Simulation summary

Compound & Case & Functional & Remark & Result \\
\hline
amorphous SiO2 surface with an OH density of 4.1 nm⁻² & reaction MoF6 → MoF5* + F* at a full inhibitor layer of bis(dimethylamino)dimethylsilane (bound by SiMe2(NMe2)2 + H* → SiC4H12N* + C2H7N; 2.1 per nm²), less one molecule per cell,, 1.45 nm² cell & rev-vdW-DF2//r2SCAN+rVV10 & not checked against measurements; its electronic state is in doubt; one patch of a glass that a learned potential made; the reference layer relaxed to a lower form; the slab has a lower form & activation barrier from the adsorbed state 1.83 eV \\
hydrogen-terminated silicon (111) with one Si-H bond per top-layer atom & etch step (*Si)3Si• + COF2(g) → (*Si)3SiF + COF(g) (the dangling bond taking F from COF2), 1.15 nm² cell & RPBE//r2SCAN+rVV10 & r2SCAN+rVV10 missed its lab check on barriers; a lower path may exist; semilocal DFT tends to lower or remove radicals' barriers & activation energy from the adsorbed state 1.01 eV; barrier height relative to the separated reactants 1.09 eV; activation energy of the reverse reaction starting from the adsorbed products 1.51 eV; effective barrier (largest energy rise from an earlier to a later state along the pathway, including desorption) 1.09 eV \\